{"compound": "orthorhombic Au9GeLa4", "space_group": "Amm2", "method": "a learned potential, which relaxed it where DFT didn't", "volume from machine-learning force field relaxation without DFT refinement [Å³/atom]": 22.53, "MLIP formation energy of the MLIP-relaxed structure [eV/atom]": -0.662, "ML-predicted energy above hull at the ML-relaxed geometry [meV/atom]": 80}
{"compound": "tetragonal BeNiP", "space_group": "P4/nmm", "method": "the learned potential PET-OMATPES, at its own relaxed structure and not DFT's", "volume from machine-learning force field relaxation without DFT refinement [Å³/atom]": 11.44, "MLIP formation energy of the MLIP-relaxed structure [eV/atom]": -0.318, "ML-predicted energy above hull at the ML-relaxed geometry [meV/atom]": 136}
{"compound": "tetragonal As4Ba2CaMg3", "space_group": "P-4m2", "method": "a learned potential, which relaxed it where DFT didn't", "volume from machine-learning force field relaxation without DFT refinement [Å³/atom]": 26.67, "MLIP formation energy of the MLIP-relaxed structure [eV/atom]": -1.100, "ML-predicted energy above hull at the ML-relaxed geometry [meV/atom]": 106}
{"compound": "tetragonal ClFeO2Pb", "space_group": "P4mm", "method": "a learned potential, which relaxed it where DFT didn't", "volume from machine-learning force field relaxation without DFT refinement [Å³/atom]": 17.75, "MLIP formation energy of the MLIP-relaxed structure [eV/atom]": -1.387, "ML-predicted energy above hull at the ML-relaxed geometry [meV/atom]": 115}
{"compound": "hexagonal AgCaSb", "space_group": "P63mc", "method": "the learned potential PET-MAD, at its own relaxed structure and not DFT's", "volume from machine-learning force field relaxation without DFT refinement [Å³/atom]": 25.21, "MLIP formation energy of the MLIP-relaxed structure [eV/atom]": -0.797, "ML-predicted energy above hull at the ML-relaxed geometry [meV/atom]": 12}
{"compound": "tetragonal CLaN5", "space_group": "I-4m2", "method": "a learned potential, which relaxed it where DFT didn't", "volume from machine-learning force field relaxation without DFT refinement [Å³/atom]": 14.32, "MLIP formation energy of the MLIP-relaxed structure [eV/atom]": -0.328, "ML-predicted energy above hull at the ML-relaxed geometry [meV/atom]": 231}
{"compound": "tetragonal BaCuSb2", "space_group": "I4/mmm", "method": "the learned potential PET-MAD, at its own relaxed structure and not DFT's", "volume from machine-learning force field relaxation without DFT refinement [Å³/atom]": 28.84, "MLIP formation energy of the MLIP-relaxed structure [eV/atom]": -0.642, "ML-predicted energy above hull at the ML-relaxed geometry [meV/atom]": 42}
{"compound": "trigonal BaBe2FeH8", "space_group": "P-3m1", "method": "the learned potential PET-OMATPES, at its own relaxed structure and not DFT's", "volume from machine-learning force field relaxation without DFT refinement [Å³/atom]": 10.17, "MLIP formation energy of the MLIP-relaxed structure [eV/atom]": -0.194, "ML-predicted energy above hull at the ML-relaxed geometry [meV/atom]": 77}
{"compound": "triclinic Li4S7Sb2", "space_group": "P1", "method": "a learned potential, which relaxed it where DFT didn't", "volume from machine-learning force field relaxation without DFT refinement [Å³/atom]": 22.07, "MLIP formation energy of the MLIP-relaxed structure [eV/atom]": -0.816, "ML-predicted energy above hull at the ML-relaxed geometry [meV/atom]": 63}
{"compound": "orthorhombic BaIrZn4", "space_group": "Cmcm", "method": "the learned potential PET-MAD, at its own relaxed structure and not DFT's", "volume from machine-learning force field relaxation without DFT refinement [Å³/atom]": 19.46, "MLIP formation energy of the MLIP-relaxed structure [eV/atom]": -0.273, "ML-predicted energy above hull at the ML-relaxed geometry [meV/atom]": 2}
{"compound": "orthorhombic LuMnP", "space_group": "Pnma", "method": "a learned potential, which relaxed it where DFT didn't", "volume from machine-learning force field relaxation without DFT refinement [Å³/atom]": 16.18, "MLIP formation energy of the MLIP-relaxed structure [eV/atom]": -0.999, "ML-predicted energy above hull at the ML-relaxed geometry [meV/atom]": 192}
{"compound": "Eu2SiO4", "space_group": "Ccce", "method": "the learned potential PET-OMATPES, at its own relaxed structure and not DFT's", "volume from machine-learning force field relaxation without DFT refinement [Å³/atom]": 14.14, "MLIP formation energy of the MLIP-relaxed structure [eV/atom]": -3.107, "ML-predicted energy above hull at the ML-relaxed geometry [meV/atom]": 63}
{"compound": "tetragonal Bi2CrO6", "space_group": "I-42m", "method": "the learned potential PET-OMATPES, at its own relaxed structure and not DFT's", "volume from machine-learning force field relaxation without DFT refinement [Å³/atom]": 14.84, "MLIP formation energy of the MLIP-relaxed structure [eV/atom]": -1.519, "ML-predicted energy above hull at the ML-relaxed geometry [meV/atom]": 65}
{"compound": "monoclinic CoFeO5V", "space_group": "C2/c", "method": "a learned potential, which relaxed it where DFT didn't", "volume from machine-learning force field relaxation without DFT refinement [Å³/atom]": 11.95, "MLIP formation energy of the MLIP-relaxed structure [eV/atom]": -1.889, "ML-predicted energy above hull at the ML-relaxed geometry [meV/atom]": 53}
{"compound": "ZrOCl", "space_group": "Pmmn", "method": "the learned potential PET-MAD, at its own relaxed structure and not DFT's", "volume from machine-learning force field relaxation without DFT refinement [Å³/atom]": 19.93, "MLIP formation energy of the MLIP-relaxed structure [eV/atom]": -2.669, "ML-predicted energy above hull at the ML-relaxed geometry [meV/atom]": 194}
{"compound": "monoclinic AlBBeO4", "space_group": "Cc", "method": "a learned potential, which relaxed it where DFT didn't", "volume from machine-learning force field relaxation without DFT refinement [Å³/atom]": 7.95, "MLIP formation energy of the MLIP-relaxed structure [eV/atom]": -2.933, "ML-predicted energy above hull at the ML-relaxed geometry [meV/atom]": 196}
{"compound": "Hg3Cr2O6", "space_group": "R-3", "method": "a learned potential, which relaxed it where DFT didn't", "volume from machine-learning force field relaxation without DFT refinement [Å³/atom]": 15.33, "MLIP formation energy of the MLIP-relaxed structure [eV/atom]": -1.215, "ML-predicted energy above hull at the ML-relaxed geometry [meV/atom]": 95}
{"compound": "orthorhombic AgCl5CsLa", "space_group": "Imma", "method": "the learned potential PET-MAD, at its own relaxed structure and not DFT's", "volume from machine-learning force field relaxation without DFT refinement [Å³/atom]": 28.71, "MLIP formation energy of the MLIP-relaxed structure [eV/atom]": -2.099, "ML-predicted energy above hull at the ML-relaxed geometry [meV/atom]": 54}
{"compound": "cubic AgBPt3", "space_group": "Pm-3m", "method": "a learned potential, which relaxed it where DFT didn't", "volume from machine-learning force field relaxation without DFT refinement [Å³/atom]": 14.27, "MLIP formation energy of the MLIP-relaxed structure [eV/atom]": -0.042, "ML-predicted energy above hull at the ML-relaxed geometry [meV/atom]": 136}
{"compound": "monoclinic B2MgO4", "space_group": "C2/c", "method": "a learned potential, which relaxed it where DFT didn't", "volume from machine-learning force field relaxation without DFT refinement [Å³/atom]": 9.62, "MLIP formation energy of the MLIP-relaxed structure [eV/atom]": -2.824, "ML-predicted energy above hull at the ML-relaxed geometry [meV/atom]": 75}
{"compound": "triclinic Cs2Nb3Rh3Te12", "space_group": "P1", "method": "a learned potential, which relaxed it where DFT didn't", "volume from machine-learning force field relaxation without DFT refinement [Å³/atom]": 33.97, "MLIP formation energy of the MLIP-relaxed structure [eV/atom]": -0.630, "ML-predicted energy above hull at the ML-relaxed geometry [meV/atom]": 27}
{"compound": "LiPb2O2Br", "space_group": "Cm", "method": "a learned potential, which relaxed it where DFT didn't", "volume from machine-learning force field relaxation without DFT refinement [Å³/atom]": 21.12, "MLIP formation energy of the MLIP-relaxed structure [eV/atom]": -1.349, "ML-predicted energy above hull at the ML-relaxed geometry [meV/atom]": 20}
{"compound": "trigonal BaIr4Mg", "space_group": "P-3m1", "method": "a learned potential, which relaxed it where DFT didn't", "volume from machine-learning force field relaxation without DFT refinement [Å³/atom]": 18.04, "MLIP formation energy of the MLIP-relaxed structure [eV/atom]": -0.069, "ML-predicted energy above hull at the ML-relaxed geometry [meV/atom]": 122}
{"compound": "SrLaNi4Pd6", "space_group": "P6/mmm", "method": "a learned potential, which relaxed it where DFT didn't", "volume from machine-learning force field relaxation without DFT refinement [Å³/atom]": 16.65, "MLIP formation energy of the MLIP-relaxed structure [eV/atom]": -0.347, "ML-predicted energy above hull at the ML-relaxed geometry [meV/atom]": 106}
{"compound": "Ti3O", "space_group": "R-3m", "method": "a learned potential, which relaxed it where DFT didn't", "volume from machine-learning force field relaxation without DFT refinement [Å³/atom]": 13.49, "MLIP formation energy of the MLIP-relaxed structure [eV/atom]": -1.417, "ML-predicted energy above hull at the ML-relaxed geometry [meV/atom]": 90}
{"compound": "rhombohedral BiCu4S4", "space_group": "R-3m", "method": "the learned potential PET-MAD, at its own relaxed structure and not DFT's", "volume from machine-learning force field relaxation without DFT refinement [Å³/atom]": 18.34, "MLIP formation energy of the MLIP-relaxed structure [eV/atom]": -0.196, "ML-predicted energy above hull at the ML-relaxed geometry [meV/atom]": 107}
{"compound": "monoclinic Cl3CuF2K3", "space_group": "C2/c", "method": "a learned potential, which relaxed it where DFT didn't", "volume from machine-learning force field relaxation without DFT refinement [Å³/atom]": 26.26, "MLIP formation energy of the MLIP-relaxed structure [eV/atom]": -1.971, "ML-predicted energy above hull at the ML-relaxed geometry [meV/atom]": 175}
{"compound": "EuBe2B2O6", "space_group": "P-1", "method": "the learned potential PET-OMATPES, at its own relaxed structure and not DFT's", "volume from machine-learning force field relaxation without DFT refinement [Å³/atom]": 10.23, "MLIP formation energy of the MLIP-relaxed structure [eV/atom]": -2.873, "ML-predicted energy above hull at the ML-relaxed geometry [meV/atom]": 46}
{"compound": "tetragonal CaNi4Si4", "space_group": "I4/m", "method": "a learned potential, which relaxed it where DFT didn't", "volume from machine-learning force field relaxation without DFT refinement [Å³/atom]": 14.20, "MLIP formation energy of the MLIP-relaxed structure [eV/atom]": -0.455, "ML-predicted energy above hull at the ML-relaxed geometry [meV/atom]": 99}
{"compound": "orthorhombic N2SnSr", "space_group": "Amm2", "method": "a learned potential, which relaxed it where DFT didn't", "volume from machine-learning force field relaxation without DFT refinement [Å³/atom]": 16.23, "MLIP formation energy of the MLIP-relaxed structure [eV/atom]": -0.299, "ML-predicted energy above hull at the ML-relaxed geometry [meV/atom]": 165}
{"compound": "FeGaRh2O6", "space_group": "P-6m2", "method": "the learned potential PET-OMATPES, at its own relaxed structure and not DFT's", "volume from machine-learning force field relaxation without DFT refinement [Å³/atom]": 10.68, "MLIP formation energy of the MLIP-relaxed structure [eV/atom]": -1.322, "ML-predicted energy above hull at the ML-relaxed geometry [meV/atom]": 9}
{"compound": "monoclinic Ba3MoO6", "space_group": "P21/c", "method": "a learned potential, which relaxed it where DFT didn't", "volume from machine-learning force field relaxation without DFT refinement [Å³/atom]": 16.56, "MLIP formation energy of the MLIP-relaxed structure [eV/atom]": -2.803, "ML-predicted energy above hull at the ML-relaxed geometry [meV/atom]": 36}